First-principles data

At the r2SCAN level, Mg at the Σ19 (331)[1-10] symmetric tilt grain boundary in fcc Al (1.15 solute atoms per nm²) (remark: this method missed its lab check) shows a segregation energy from its most stable site in bulk Al (negative if bound) (most stable site) of -0.26 eV.